Calculated properties

Formula & Symmetry & Case & Theory & Hole effective mass (harmonic mean over directions) [m₀] & Strain energy [meV atom⁻¹] & Shearing stress (τ) [GPa] \\
\hline
InGa$_5$P$_6$ & P3m1, no. 156 & +1.8% shear strain between [1-100] and [11-20] & r²SCAN & 0.341 & 1.165 & 0.939 \\